Simulation summary

At the r²SCAN level, strontium nickel arsenide (Sr2NiAs2) [C2/m, #12] shows a colour parameter L* of 70, an a* of -5, a yellowness (b*) of 8 and a CIE 1976 a,b chroma of 9.
According to r²SCAN, barium strontium gold silicide (BaSrAuSi3) [Fmmm, #69] has a colour parameter L* of 71, an a* of -3, a yellowness (b*) of 0.00 and a CIE 1976 a,b chroma of 3.
At the r²SCAN level, cobalt palladium phosphide (CoPdP) [P4/nmm, #129] shows a colour parameter L* of 74, an a* of -3, a yellowness (b*) of 7 and a CIE 1976 a,b chroma of 8.
At the r2SCAN+U level, potassium chromium oxide (KCr2O4) [P2/m, #10] shows a colour parameter L* of 35, an a* of 0.00, a yellowness (b*) of -9 and a CIE 1976 a,b chroma of 9.